First-principles data

Q: What does r²SCAN give for Sc₂W₄Si₃C₃ [C2/m]?
A: The density is 9.80 g/cm³, the formation energy ΔE_cp relative to the most competing phases is 130 meV per atom, the cohesive energy (E_coh) is 6.73 eV atom⁻¹ and the total density of states (TDOS) at E_F is 0.34 per eV per atom.

Task: estimate the r²SCAN result for NbWO₄ [I4₁md].
Answer: photon-energy span of the hyperbolic band 0.18 eV, chroma 5, lightness index L* 58, a* 3, yellowness (b*) 4 and minimum ħω_p over polarizations 1.55 eV

Q: What does r²SCAN give for YScTe₂SeS [P1̄]?
A: The net magnetic moment μ is 0.00 Bohr magnetons per atom.

Q: What does r²SCAN+rVV10 give for Ca₂PbS₃ [P3̄m1]?
A: The electron effective mass is 1.07 m0.

Q: What does HSE give for La₃Ga₅HfO₁₄ [P321]?
A: The computed smallest direct gap is 5.61 eV.

Task: estimate the r²SCAN result for Hf₃Zr₂NbN₆ [C2/m].
Answer: density 10.64 g/cm³, formation energy ΔE_cp relative to the most competing phases 60 meV per atom, cohesive energy (E_coh) 7.27 eV atom⁻¹ and total density of states (TDOS) at E_F 0.28 per eV per atom

Q: What does r²SCAN, for the best-conducting or the mean polarisation give for K3Ge [P1] (wavelength: 555, thickness: 200) (remark: above a zero of ε1 at 1.86 eV that is too damped to count)?
A: The ħω_p of the lowest plasmon (most conductive polarisation or polarisation average) is 4.64 eV.

Q: What does r²SCAN+rVV10 give for CdZnInOF₅ [Pca2₁]?
A: The shear elastic modulus is 35 GPa and the Young's modulus is 94 GPa.